Simulation summary

Calculations on cubic Ni$_{5}$U (F$\bar{4}$3m) (+3% equibiaxial strain in (001)) with MACE-MPA-0 (machine-learned potential) (remark: without LO-TO splitting) yield a highest Γ-point phonon frequency of 321 cm⁻¹.
With GGA-PBEsol, we obtain for orthorhombic Sn$_{2}$Cu$_{3}$Au$_{3}$ (Pmmm) an E$_{form}$ of 0.0 eV per atom.
With r2SCAN+SOC, we obtain for La2W (I4/mmm) a D(E) averaged from about 0.2 eV below to about 0.2 eV above E$_{F}$ of 1.167 states/eV per atom and a ⟨v$_{F}$⟩ of 3.081 10⁵ m/s.
With r2SCAN+rVV10, we obtain for trigonal Cr$_{2}$AsTe$_{6}$ (P$\bar{3}$1m) (with the lattice vectors of Cr$_{2}$SbTe$_{6}$) a calculated energy band gap of 0.0 eV.
With MS-B86bl, we obtain for tetragonal Ir$_{2}$BaBAs (I4mm) a calculated energy band gap of 0.0 eV.
With GGA-PBEsol, we obtain for tetragonal Fe$_{2}$RuCa$_{3}$O$_{9}$ (P4/mmm) a mass density of 4.875 g/cm^3, a mean nearest-neighbour distance of 2.016 Å, a cell length a of 3.749 Å, a unit cell dimension c of 11.56 Å and an average nearest-neighbor distance at the 12-coordinate Ca site of 2.682 Å.
Calculations on monoclinic ZnCd$_{3}$Mg$_{2}$S$_{6}$ (P2/m) with GGA-PBEsol (remark: doubtful: the gap is so narrow that the bands may be crossed or inverted) yield a calculated min. direct gap of 0.810 eV.
Calculations on Li3Y3Pd2PtSi3 (Cm) (Imm2 order) with LC-ωPBE yield a calculated energy band gap of 4.7 eV.
Calculations on Sr2ZnSb2 (Cmc21) with DFT-LDA (remark: doubtful: it includes the strain energy of another functional's geometry) yield an E$_{form}$ of -0.8 eV per atom.
Calculations on tetragonal Ga$_{2}$RuNiZr$_{8}$ (P422) with MACE-MPA-0 (machine-learned potential) yield a mean atomic volume of 20 Å3/atom.
Calculations on HgO (Pnma) (on the lattice of SnO) with rev-vdW-DF2 yield a calculated energy band gap of 0.0 eV. When unstrained HgO (montroydite, Pnma) is measured, the band gap is 1.9 eV.
Calculations on monoclinic OsS$_{2}$Br$_{12}$ (C2/m) (at p = 1.5 GPa) with r2SCAN meta-GGA yield a calculated energy band gap of 0.5 eV.
With GGA-PBEsol, we obtain for orthorhombic Sn$_{2}$AgSe$_{3}$ (Immm) (+2% equibiaxial strain in (001)) a calculated energy band gap of 0.0 eV.
Calculations on orthorhombic Bi$_{9}$Cd$_{4}$Sr$_{9}$ (Pbam) (-1% equibiaxial strain in (010)) with optB88-vdW yield a mean atomic volume of 36 Å3/atom.
With optB88-vdW, we obtain for LuWF6 (Fm-3m) a calculated energy band gap of 0.0 eV.
Calculations on Rb2ZnSnTe4 (I-42m) (-0.5% uniaxial strain along [001]) with GLLB-SC yield a hole conductivity effective mass (directional harmonic mean) of 0.772 m0.
With r2SCAN+D3(BJ), we obtain for monoclinic C$_{2}$H$_{4}$N$_{2}$O$_{2}$ (P2$_{1}$/c) a hole conductivity effective mass (directional harmonic mean) of 2.655 m0.
Calculations on triclinic C$_{3}$H$_{3}$N$_{7}$O$_{3}$ (P$\bar{1}$) (+0.8% equibiaxial strain in (100)) with r2SCAN+D4 yield a calculated min. direct gap of 3.485 eV.
With MACE-MPA-0 (machine-learned potential), we obtain for Sc3O (P6322) an E$_{form}$ of -1.5 eV per atom.
With EAM (force field), we obtain for tetragonal Co$_{8}$Fe (I4/mmm) (uniaxial [110] strain of +2%, laterally clamped) a strain-induced change in total energy of 2.754 meV per atom and a uniaxial stress (+ tensile, − compressive) of 3.887 GPa.
Calculations on monoclinic Pb$_{3}$CaGe$_{2}$O$_{8}$ (C2) (uniaxial strain ∥ [010]: +1%) with GGA-PBEsol yield a strain-induced change in total energy of 0.479 meV per atom and a uniaxial stress (+ tensile, − compressive) of 0.998 GPa.
Calculations on cubic PbCs$_{2}$F$_{6}$ (Fm$\bar{3}$m) (with the lattice vectors of Cs$_{2}$SnF$_{6}$) with GGA-PBEsol (remark: doubtful) yield a hole conductivity effective mass (directional harmonic mean) of 5.846 m0.
With r2SCAN meta-GGA, we obtain for trigonal GaIn$_{2}$Sc$_{9}$N$_{3}$ (P$\bar{3}$m1) a D(E) averaged from about 0.4 eV below to about 0.4 eV above E$_{F}$ of 0.449 states/eV per atom.
Calculations on tetragonal Ga$_{2}$InBAs$_{4}$ (P$\bar{4}$m2) with MS1 yield a calculated energy band gap of 0.4 eV.